Simulation summary

[r2SCAN] hexagonal La4MnOSe6 in P63mc, no. 186: electron effective mass = 2.50 m_e
[r²SCAN+rVV10] monoclinic LiUBr6 in C2, no. 5: electron effective mass = 31.00 m_e
[r2SCAN] Mg3HgS4 in Pmn21: electron effective mass = 0.31 m_e
[r²SCAN+rVV10] monoclinic C17H15N2O2 in Cc, no. 9: electron effective mass = 24.00 m_e
[r²SCAN+rVV10] orthorhombic Rb2GeP2 in Ibam, no. 72: electron effective mass = 1.10 m_e
[r²SCAN+rVV10] triclinic C10H16O4 in P-1, no. 2: electron effective mass = 2.20 m_e
[r2SCAN] orthorhombic RbBi3O4Cl2 in Amm2, no. 38: electron effective mass = 0.56 m_e
[r2SCAN] KCa2TcN4 in Pmn21: electron effective mass = 3.00 m_e